Compound; Symmetry; Case; Method; Remark; Result
amorphous InGaZnO4; -; "O atom (bonded to 1 In, 1 Ga and 3 Zn; 3.32 Å from the defect) at an O vacancy holding one H (charge -1; as H on metal; the missing O was bonded to 1 Ga and 3 Zn; nearest metals Zn at 1.8 Å, Zn at 1.9 Å, Zn at 2.0 Å, Ga at 3.0 Å and In at 3.3 Å)"; LAK on r²SCAN geometries; "such values missed their lab check; a learned potential made the glass; it may ionize in a larger cell; metals trap two of the electrons, and in HSE06 such forms are almost never as stable as charge +1"; C_Q (e²qQ/h) of ¹⁷O 2.75 MHz
4H-silicon carbide; -; C-site O adjacent to Si-site B, 4H polytype, charge 0, spin 1/2, on the hexagonal site of C and the quasi-cubic site of Si, about Cs symmetry, nucleus: Si with 4 C at 1.88 to 1.90 Å, 3.06 Å from the atom with the most spin, mean of 2 alike; HSE06 hybrid DFT; the isotropic part lacks core polarization; "isotropic part of the ²⁹Si hyperfine tensor -38.3 MHz; axial component b of the ²⁹Si hyperfine tensor (A∥ = a + 2b) -2.14 MHz"
RuH(PF₃)₃_ads → Ru(PF₃)₃_ads + H_ads step on the Ru/Si-terminated surface of CsCl-type RuSi(110); -; -; rev-vdW-DF2; -; "Ru-H bond length in the transition state (breaking bond) 4.34 Å; transition-state imaginary-mode wavenumber with immobile slab atoms, sign dropped 926 cm-1; q_ads(TS), net Bader charge -0.77 e; zero-point energy contribution to the forward activation barrier -0.12 eV"
adsorbate-free Rh (111) facet; -; C atom (bonded to 3 H and O) of intact adsorbed MeOH, adsorption density 1.01 nm⁻²; RPBE ΔSCF on r²SCAN+rVV10 geometries; not checked against measurements; core-level C 1s binding-energy shift (relative to C bonded to 3 H and O in gaseous MeOH, after adding the adsorbate-free surface's work function) -1.37 eV
amorphous ternary oxide containing indium and gallium in a mole ratio of 1 to 1; -; "O atom (bonded to 2 In and 1 Ga; 2.73 Å from the defect) at interstitial H (charge +1; as a hydroxyl; nearest metals In at 2.7 Å, In at 2.7 Å, Ga at 2.8 Å, In at 2.8 Å and In at 2.9 Å)"; HSE06 on r²SCAN geometries; "such values missed their lab check; a learned potential made the glass; includes a lasting rearrangement of the glass"; C_Q (e²qQ/h) of ¹⁷O 5.39 MHz
a-Al₂O₃-coated a-InGa₃Zn₂O₈; -; "O atom (bonded to 3 Al at 1.74 to 1.89 Å; 2.5 Å from the defect's centre; 5.1 Å into the amorphous Al2O3 from the interface) at an O vacancy (charge 0; 5.2 Å into the amorphous Al2O3 from the interface) in a stack"; HSE06 ΔSCF; "atoms' shifts narrowly missed their lab check; one small model of the interface"; O 1s core-level shift relative to the same atom in the defect-free structure -0.10 eV
one-OH-one-H-per-dimer Si(100)-(2×1) with all OH on the same side of the row; -; etch step (*Si)2(*SiH)Si(OH) + HF(g) + H2O(g) → (*Si)(*SiH)SiF(OH) + *SiH + H2O(g) (HF breaking the Si-Si back bond, with H2O as the proton's relay), periodic surface cell, 1.18 nm² in area; r²SCAN+rVV10; -; lower bound on the imaginary frequency of the transition state 129 cm-1
amorphous In-Zn oxide (In:Zn = 1:1); -; "Zn atom (bonded to 5 O; 3.56 Å from the defect) at an O vacancy holding one H (charge +1; as H on metal; the missing O was bonded to 3 In and 1 Zn; nearest metals In at 2.0 Å, In at 2.3 Å, In at 2.5 Å, Zn at 2.6 Å and Zn at 2.6 Å)"; r2SCAN meta-GGA; "such values missed their lab check; a learned potential made the glass; the sign means little, as η is near 1"; "⁶⁷Zn C_Q -10.7 MHz; asymmetry η_Q of the quadrupole coupling tensor 0.96"
amorphous SiO2 with 4.1 OH per nm²; -; "reaction [C7H17NO2Si]H* + HfCl4 → [C7H17NO2Si]HfCl3* + HCl at a full inhibitor layer of (3-aminopropyl)triethoxysilane (bound by APTES + H* → SiC7H18NO2* + C2H6O; 1.4 per nm²), 1.45 nm² cell"; HSE06-D3(BJ)//r²SCAN+rVV10; "not checked against measurements; one patch of a glass that a learned potential made; the slab has a lower form"; reaction energy from the separated reactants to the separated products 0.62 eV
freestanding (110)-oriented tetragonal HfO₂ (P42/nmc) thin film with a thickness of 2 cation layers; -; Miller indices refer to a 3.6 × 3.6 × 5.2 Å cell, 2 O per 26 Å² cell on each surface replaced by 2 F each; HSE06 on r²SCAN+rVV10 geometries; not checked against measurements; energy of the parent bulk crystal relative to the bulk monoclinic (P21/c) phase 154.7 meV per cation
the gas-phase ion-pair formation e⁻ + CH2Ph → Ph⁺ + CH2⁻ + e⁻; -; parent molecule: benzyl radical; r²SCAN-D4//ωB97X-D3(BJ); not checked against measurements; 0 K thermochemical threshold energy 12.77 eV
Sn(OH)₃(OIn(OH)₂(H₂O)) → Sn(OH)₃(OP(O)(OH)₂) step in water (H₃PO₄ consumed, In(OH)₃(H₂O) produced); -; non-ionized species at 1 mol·L⁻¹ in pure water, solvent not modeled explicitly; LC-ωPBE-D3(BJ)/SMD//B3LYP-D4; checked against only a few measurements; ΔG of reaction (25 °C) -6.5 kJ/mol
bare (010) face of beta-phase Ga₂O₃; -; reaction Ga* + HfCl4(g) → [1 Hf in Ga's place, with 1 Cl adsorbed]* + GaCl3(g) at a top Ga atom (originally bonded to 3 O), periodic surface cell, 1.37 nm² in area; ωB97M-V//r²SCAN+rVV10; "not checked against measurements; the surface is metastable, as it has a lower form"; reaction energy of the conversion -2.32 eV
neutral In atom interacting with a neutral W atom in vacuum; -; lowest electronic state found, relative to the separated-atom limit; scalar-relativistic Hartree-Fock; not checked against measurements; "pair interaction energy at an interatomic distance of 0.4 Å 8055.9 eV; pair interaction energy at an interatomic distance of 0.45 Å 5555.0 eV; pair interaction energy at an interatomic distance of 0.5 Å 3944.7 eV; pair interaction energy at an interatomic distance of 0.6 Å 2146.6 eV; pair interaction energy at an interatomic distance of 0.7 Å 1232.8 eV; pair interaction energy at an interatomic distance of 0.8 Å 725.1 eV"
the gas-phase dissociation AuCl(CNMe)⁻ → Au(CNMe) + Cl⁻; -; CNMe: methyl isocyanide; ωB97M-V//ωB97X-D3(BJ); not checked against measurements; reaction energy for dissociation at 0 K 1.76 eV
CaHg2; P6/mmm; r2SCAN structure; DFT (PBEsol); -; average Fermi velocity 8.27 ×10⁵ m/s
decomposition of surface-bound NH₃ to surface-bound NH₂ and H on Mo(110) with 12.5 coadsorbed CO per nm²; -; slab area 1.12 × 10⁻¹⁴ cm² per cell; harmonic transition-state theory on optB88-vdW//rev-vdW-DF2; "the same calculation in rev-vdW-DF2 missed its lab check on clean surfaces' barriers; any barrier to entering the layer is left out"; log10(reaction probability per collision from the gas) at 300 °C, site blocking by the layer ignored -6.7
anti-post-perovskite V₃PN; -; -; HSE06 hybrid DFT; "not checked against measurements; this method has a lower state, which isn't used"; "Sharvin conductance per unit area through the (111) plane 0.604 ×10¹⁵ S/m²; mean ballistic G/A, averaged over all planes 0.531 ×10¹⁵ S/m²"
second transition state for cleavage of the Ge–Si bond in the SiGe cluster model GeH(OH)₂-SiH₃ by HF₂⁻ in water; -; "3 further explicit waters, etchant at 1 mol/L, direct path with no adduct; at this point: 3 H transfers"; ωB97M-V/SMD//B3LYP-D4; -; "intrinsic atomic orbital partial charge on the central germanium atom 1.52 e; IAO-derived partial atomic charge on the Si being displaced -0.06 e"
gas-phase reaction Cu(nacnac)(thf) → Cu(nacnac) + THF; -; nacnac: N,N'-dimethyl-2,4-pentanediiminato, thf: tetrahydrofuran; ωB97M-V//PBE0-D3(BJ); this method missed its lab check; "bond dissociation enthalpy at 298 K 46.9 kJ/mol; free energy change ΔG for the reaction at 298 K, 1 bar 1 kJ/mol; free energy change ΔG for the reaction at 500 K, 1 bar -34 kJ/mol; free energy change ΔG for the reaction at 700 K, 1 bar -68 kJ/mol"
amorphous ternary oxide containing indium and gallium in a mole ratio of 3 to 1; -; "In atom (bonded to 6 O; 3.49 Å from the defect) at interstitial H (charge -1; as H on metal; nearest metals In at 1.9 Å, In at 2.0 Å, In at 3.2 Å, In at 3.4 Å and In at 3.5 Å)"; r2SCAN meta-GGA; "such values missed their lab check, which had only other elements; a learned potential made the glass; usually not the lowest form at this charge"; "¹¹⁵In quadrupole coupling C_Q (eQV_zz/h) 142 MHz; asymmetry η_Q of the quadrupole coupling tensor 0.77"
alpha-alumina; -; H in an interstitial position adjacent to Al-site Zr, q = 0, point group C3; HSE06 at r²SCAN's lattice; -; H-Zr bond distance at the defect site 1.725 Å
excess hydrogen atom in a-Ni₅₀Zr₅₀; -; one cell, most stable site, distances to neighboring Zr atoms 2.05, 2.08, 2.10 and 2.19 Å, without ZPE correction; RPBE on rescaled r²SCAN geometries; "the same calculation in r2SCAN missed its lab check on diffusion barriers; a learned potential made the glass"; absorption energy per atom at the most stable site relative to H₂ gas -0.68 eV
the reaction MoBr4* → MoBr3* + Br* on Mo/Si-terminated tetragonal MoSi2(110); -; -; r²SCAN+rVV10//rev-vdW-DF2; "the same calculation in rev-vdW-DF2 missed its lab check; the top lies below the separated reactants or products"; "forward activation barrier from the adsorbed reactant 0.45 eV; transition-state energy relative to the gas-phase reactant -5.03 eV"
bcc tungsten; -; interstitial B (Bᵢ) diffusion, path: the lowest for long-range travel; DFT (PBEsol); -; E_m 1.63 eV
tetragonal zirconia; -; Fe in an interstitial position, Δμ_i = 0 for all elements, relative to the elemental phases; r²SCAN with HSE06 band edges; "a lower state may be missing; not checked against measurements"; "formation energy ΔE_f with the Fermi level at the center of the bandgap 2.04 eV; energetically most favorable charge state, Fermi level halfway between VBM and CBM 2 e"
12.5% Ce-substituted polar orthorhombic HfO₂ (Pca21) with layer-by-layer dopant filling of adjacent cation planes normal to b; -; σ = 0, Hf₂₈Ce₄O₆₄ cell, uniform +P → tetragonal → −P switching; DFT (PBEsol); not checked against measurements; "energy barrier to polarisation reversal, ΔE_b 50.2 meV per formula unit; relative energy of the reversed state (initial state = 0, dopants not redistributed) -0.2 meV per formula unit; P_s along c (ΔP/2) 47.8 μC cm⁻²"
reaction Ru(chd)(CO)3* + O* → Ru(chd)(CO)2* + CO2* on Ru(0001) precovered with 5.0 O per nm²; -; 1.59 nm² cell, chd: 1,3-cyclohexadiene; rev-vdW-DF2; "this method missed its lab check on clean surfaces' barriers; the barrier may be too low, as DFT didn't follow the whole path; DFT didn't follow the whole path"; E_a relative to separately adsorbed reactants 1.65 eV
(2×2)-O_fcc/Ir(111) at θ_O = 0.25; -; "C atom (in C5MoO5; bonded to O and Mo; C-O 1.14 Å, C-Mo 2.00 Å; one of 2 alike) of reacted Mo(CO)6 (split into C5MoO5 (on Ir and O) and CO (on Ir)), adsorption density 0.98 nm⁻²"; PBEsol ΔSCF on r²SCAN+rVV10 geometries; "not checked against measurements; other products may be lower"; C 1s core-level shift (work function of the adsorbate-free surface added) with respect to C bound to O and Mo in gaseous molybdenum hexacarbonyl -1.92 eV
gas-phase reaction of IrCl(CO)₂ with NH₃ giving the oxidative-addition product IrH(NH₂)Cl(CO)₂; -; -; CCSD(T)//ωB97X-D3(BJ); the same calculation in ωB97M-V missed its lab check on transition metals' reaction enthalpies; molar reaction enthalpy Δ_rH at T = 298 K -47.4 kJ/mol
R-stacked bilayer WSe₂ halfway between the AbA BcB and AbA CaC stackings; -; -1% equibiaxial strain, bottom-up stacking notation, uppercase anions; optB86b-vdW; "not checked against measurements; sensitive to the choice of valence shells"; "E − E(AbA BcB) 15.10 meV per unit cell; vertical separation between the closest atomic planes of neighboring layers 3.327 Å"
amorphous HfSiO4; -; one H2 molecule, at one cell's lowest site, centred 3.12 Å from the nearest atom of the undisturbed glass, closest contact H to O 2.76 Å; PBE0-D3(BJ) on r²SCAN+rVV10 geometries; "not checked against measurements; a learned potential made the glass"; gas insertion energy E_ins (w.r.t. the free gas, negative for binding) -0.19 eV